DFT results

According to transition-state theory on r²SCAN+rVV10, the etch step *AsH + HF(g) → F (on 1 Ga) + *AsH-H (HF splitting its H-F bond) on GaAs(110), with one OH on each top Ga and one H on each top As (1.35 nm² cell) (remark: not checked against measurements; a higher saddle may lie on the way; the surface is metastable, as it has a lower form) has a log10 of the rate of crossing the barrier in s⁻¹ (from the gas at 1 Torr, per free site, 250 °C) of -4.9, a log10 of the rate of crossing the barrier in s⁻¹ (from the gas at 1 Torr, per free site, 600 °C) of -2.1, a log10 of the rate constant of crossing the barrier in s⁻¹ (from the adsorbed state, 25 °C) of -14.4, a log10 of the rate constant of crossing the barrier in s⁻¹ (from the adsorbed state, 250 °C) of -3.0 and a log10 of the rate constant of crossing the barrier in s⁻¹ (from the adsorbed state, 600 °C) of 3.1.
According to transition-state theory on RPBE//r²SCAN+rVV10, the etch step *AlF + *NH + HF(g) → *AlF-F + *NH-H (HF splitting its H-F bond over AlF and NH) on F/H-terminated AlN(101̄0) (one F per surface Al, one H per surface N) (0.93 nm² cell) (remark: not checked against measurements) has a log10 of the rate of crossing the barrier in s⁻¹ (from the gas at 1 Torr, per free site, 25 °C) of -27.2, a log10 of the rate of crossing the barrier in s⁻¹ (from the gas at 1 Torr, per free site, 250 °C) of -14.6, a log10 of the rate of crossing the barrier in s⁻¹ (from the gas at 1 Torr, per free site, 600 °C) of -7.8 and a log10 of the rate constant of crossing the barrier in s⁻¹ (from the adsorbed state, 25 °C) of -19.3.
According to transition-state theory on HSE06-D3(BJ)//r²SCAN+rVV10, the reaction SiHCl3(g) → SiHCl2* + Cl* (dissociative adsorption) at the two atoms of one dimer (bare Ge and bare Ge) on otherwise hydrogen-terminated Si(001) 2x1 surface (2.36 nm² cell) (remark: r2SCAN+rVV10 missed its lab check on barriers) has a log10 of the rate of crossing the barrier in s⁻¹ (from the gas at 1 Torr, per free site, 400 °C) of 1.7, a log10 of the rate of crossing the barrier in s⁻¹ (from the gas at 1 Torr, per free site, 600 °C) of 1.6, a log10 of the rate of crossing the barrier in s⁻¹ (from the gas at 1 Torr, per free site, 800 °C) of 1.6, a log10 of the rate of crossing the barrier in s⁻¹ (from the gas at 1 Torr, per free site, 1000 °C) of 1.6, a log10 of the rate constant of crossing the barrier in s⁻¹ (from the adsorbed state, 400 °C) of 9.1 and a log10 of the rate constant of crossing the barrier in s⁻¹ (from the adsorbed state, 600 °C) of 9.7.
According to transition-state theory on rev-vdW-DF2//r²SCAN+rVV10, the etch step (*Si)Si(OH)3 + H2O(g) → *SiH + Si(OH)4(g) (H2O breaking the last Si-Si back bond; once the site has reacted with 2 H2O) on (2×1)-reconstructed Si(100) carrying one H on every dimer atom (1.18 nm² cell) (remark: r2SCAN+rVV10 missed its lab check on barriers; a higher saddle may lie on the way) has a log10 of the rate of crossing the barrier in s⁻¹ (from the gas at 1 Torr, per free site, 25 °C) of -16.0, a log10 of the rate of crossing the barrier in s⁻¹ (from the gas at 1 Torr, per free site, 250 °C) of -8.3, a log10 of the rate of crossing the barrier in s⁻¹ (from the gas at 1 Torr, per free site, 600 °C) of -4.2, a log10 of the rate constant of crossing the barrier in s⁻¹ (from the adsorbed state, 25 °C) of -11.7, a log10 of the rate constant of crossing the barrier in s⁻¹ (from the adsorbed state, 250 °C) of -1.6 and a log10 of the rate constant of crossing the barrier in s⁻¹ (from the adsorbed state, 600 °C) of 3.7.
At the transition-state theory on HSE06-D3(BJ)//r²SCAN+rVV10 level, the reaction O-GaMe2* + H2O → O-GaMe(OH)* + CH4 (co-reactant's ligand exchange; following O-H* + GaMe3 → O-GaMe2* + CH4; the grafted Ga is bonded to one O and one OH of the surface) on hydroxylated β-Ga₂O₃(010) with 5.8 terminal and 5.8 bridging OH/nm² (1.37 nm² cell) (remark: r2SCAN+rVV10 missed its lab check on barriers) shows a log10 of the rate of crossing the barrier in s⁻¹ (from the gas at 1 Torr, per free site, 100 °C) of -0.5, a log10 of the rate of crossing the barrier in s⁻¹ (from the gas at 1 Torr, per free site, 200 °C) of 0.0, a log10 of the rate of crossing the barrier in s⁻¹ (from the gas at 1 Torr, per free site, 300 °C) of 0.3, a log10 of the rate of crossing the barrier in s⁻¹ (from the gas at 1 Torr, per free site, 400 °C) of 0.5, a log10 of the rate constant of crossing the barrier in s⁻¹ (from the adsorbed state, 100 °C) of 1.5 and a log10 of the rate constant of crossing the barrier in s⁻¹ (from the adsorbed state, 200 °C) of 3.9.
According to transition-state theory on RPBE//r²SCAN+rVV10, the etch step (*O)2SiF2 + H2O(g) → (*O)SiF2(OH) + *OH (H2O breaking the Si-O back bond; once the site has reacted with 1 HF) on amorphous SiO2 with 4.1 OH per nm² (at a site where one Si atom starts bonded to F at 1.57, F at 1.57, O at 1.61, O at 1.61 Å, 1.45 nm² cell) (remark: r2SCAN+rVV10 missed its lab check on barriers; a higher saddle may lie on the way; one patch of a glass that a learned potential made; one site of one small amorphous model; the surface is metastable, as it has a lower form) has a log10 of the rate of crossing the barrier in s⁻¹ (from the gas at 1 Torr, per free site, 250 °C) of -10.4, a log10 of the rate of crossing the barrier in s⁻¹ (from the gas at 1 Torr, per free site, 600 °C) of -5.4, a log10 of the rate constant of crossing the barrier in s⁻¹ (from the adsorbed state, 25 °C) of -14.4, a log10 of the rate constant of crossing the barrier in s⁻¹ (from the adsorbed state, 250 °C) of -2.9 and a log10 of the rate constant of crossing the barrier in s⁻¹ (from the adsorbed state, 600 °C) of 3.3.
According to transition-state theory on RPBE//r²SCAN+rVV10, the etch step F2(g) → F (on 1 O) + F (on 1 Ti) (F2 breaking its F-F bond) on adsorbate-free rutile-type TiO₂(110) (1.15 nm² cell) (remark: not checked against measurements; a barrierless path may exist; sensitive to the slab's thickness) has a log10 of the rate of crossing the barrier in s⁻¹ (from the gas at 1 Torr, per free site, 25 °C) of -1.7, a log10 of the rate of crossing the barrier in s⁻¹ (from the gas at 1 Torr, per free site, 250 °C) of 0.3 and a log10 of the rate of crossing the barrier in s⁻¹ (from the gas at 1 Torr, per free site, 600 °C) of 1.6.
At the transition-state theory on HSE06-D3(BJ)//r²SCAN+rVV10 level, the reaction SiH2(g) + H* → SiH3* (insertion in a surface bond) at a surface C atom at a step's edge on hydrogen-covered (0001) face of 4H-SiC with bilayer-high surface steps (2.62 nm² cell) (remark: not checked against measurements; a barrierless path may exist; a structure isn't fully relaxed) shows a log10 of the rate of crossing the barrier in s⁻¹ (from the gas at 1 Torr, per free site, 1100 °C) of 1.3, a log10 of the rate of crossing the barrier in s⁻¹ (from the gas at 1 Torr, per free site, 1350 °C) of 1.6 and a log10 of the rate of crossing the barrier in s⁻¹ (from the gas at 1 Torr, per free site, 1600 °C) of 1.9.
At the transition-state theory on HSE06-D3(BJ)//r²SCAN+rVV10 level, the etch step (*Ge)3GeF + HF(g) → (*Ge)2GeF2 + *GeH (HF breaking the Ge-Ge back bond) on (111) surface of germanium with every outermost atom terminated by a single hydrogen atom (1.25 nm² cell) (remark: r2SCAN+rVV10 missed its lab check on barriers) shows a log10 of the rate of crossing the barrier in s⁻¹ (from the gas at 1 Torr, per free site, 25 °C) of -25.5, a log10 of the rate of crossing the barrier in s⁻¹ (from the gas at 1 Torr, per free site, 250 °C) of -13.4, a log10 of the rate of crossing the barrier in s⁻¹ (from the gas at 1 Torr, per free site, 600 °C) of -6.7, a log10 of the rate constant of crossing the barrier in s⁻¹ (from the adsorbed state, 25 °C) of -22.0, a log10 of the rate constant of crossing the barrier in s⁻¹ (from the adsorbed state, 250 °C) of -7.3 and a log10 of the rate constant of crossing the barrier in s⁻¹ (from the adsorbed state, 600 °C) of 0.6.
According to transition-state theory on ωB97M-V//r²SCAN+rVV10 with a CCSD(T) cluster correction, the reaction N-SiH2(NEt2)* + NH3 → N-SiH2(NH2)* + HNEt2 (co-reactant's ligand exchange; following N-H* + SiH2(NEt2)2 → N-SiH2(NEt2)* + HNEt2; the grafted Si is bonded to one NH of the surface) on β-Si₃N₄(0001) substrate with reactive-site densities of 6.0 NH₂/nm² and 6.0 NH/nm² (1.50 nm² cell) (remark: r2SCAN+rVV10 missed its lab check on barriers) has a log10 of the rate of crossing the barrier in s⁻¹ (from the gas at 1 Torr, per free site, 100 °C) of -15.9, a log10 of the rate of crossing the barrier in s⁻¹ (from the gas at 1 Torr, per free site, 200 °C) of -12.2, a log10 of the rate of crossing the barrier in s⁻¹ (from the gas at 1 Torr, per free site, 300 °C) of -9.8, a log10 of the rate of crossing the barrier in s⁻¹ (from the gas at 1 Torr, per free site, 400 °C) of -8.0, a log10 of the rate constant of crossing the barrier in s⁻¹ (from the adsorbed state, 100 °C) of -8.6 and a log10 of the rate constant of crossing the barrier in s⁻¹ (from the adsorbed state, 200 °C) of -4.3.
At the transition-state theory on rev-vdW-DF2//r²SCAN+rVV10 level, the etch step NF3(g) → F (on 1 In) + NF2 (on 1 P) (NF3 breaking its N-F bond) on bare InP(110) surface (1.47 nm² cell) (remark: not checked against measurements) shows a log10 of the rate of crossing the barrier in s⁻¹ (from the gas at 1 Torr, per free site, 25 °C) of 3.5, a log10 of the rate of crossing the barrier in s⁻¹ (from the gas at 1 Torr, per free site, 250 °C) of 3.0 and a log10 of the rate of crossing the barrier in s⁻¹ (from the gas at 1 Torr, per free site, 600 °C) of 3.0.
According to transition-state theory on HSE06-D3(BJ)//r²SCAN+rVV10, the reaction NH3(g) + CH3* → NH2* + CH4(g) (exchange with a surface group; the molecule's H atom bonds to the surface group's C atom, and the rest of the molecule stays on the surface) at a surface Ga atom on otherwise adsorbate-free GaN(101̄0) slab with an applied in-plane strain of +3.0% (a neighbouring N bears H, 1.40 nm² cell) (remark: not checked against measurements) has a log10 of the rate of crossing the barrier in s⁻¹ (from the gas at 1 Torr, per free site, 700 °C) of 1.8, a log10 of the rate of crossing the barrier in s⁻¹ (from the gas at 1 Torr, per free site, 900 °C) of 1.9, a log10 of the rate of crossing the barrier in s⁻¹ (from the gas at 1 Torr, per free site, 1100 °C) of 2.1, a log10 of the rate constant of crossing the barrier in s⁻¹ (from the adsorbed state, 700 °C) of 5.5, a log10 of the rate constant of crossing the barrier in s⁻¹ (from the adsorbed state, 900 °C) of 6.9 and a log10 of the rate constant of crossing the barrier in s⁻¹ (from the adsorbed state, 1100 °C) of 7.9.
According to transition-state theory on RPBE//r²SCAN+rVV10, the etch step CH3Cl(g) → CH3 (on 1 O) + Cl (on 1 Al) (CH3Cl breaking its C-Cl bond) on bare α-Al2O3(0001) (1.37 nm² cell) (remark: not checked against measurements) has a log10 of the rate of crossing the barrier in s⁻¹ (from the gas at 1 Torr, per free site, 250 °C) of -8.2, a log10 of the rate of crossing the barrier in s⁻¹ (from the gas at 1 Torr, per free site, 600 °C) of -4.2, a log10 of the rate constant of crossing the barrier in s⁻¹ (from the adsorbed state, 25 °C) of -9.1, a log10 of the rate constant of crossing the barrier in s⁻¹ (from the adsorbed state, 250 °C) of -0.1 and a log10 of the rate constant of crossing the barrier in s⁻¹ (from the adsorbed state, 600 °C) of 4.7.